{"compound": "Mn2CoSn", "space_group": "#216", "system": "+1.2% uniaxial strain parallel to [111]", "method": "PBEsol", "remark": "doubtful", "electronic density of states near the Fermi level (within about 0.2 eV) [states/eV per atom]": 1.068, "Fermi velocity averaged over the Fermi surface [10⁵ m/s]": 1.034, "spin polarization near EF [%]": 83.57, "largest single-site spin moment (m_max) [μ_B]": 2.985, "E_strain [meV/atom]": 1.264, "uniaxial stress (tension positive) [GPa]": 2.714}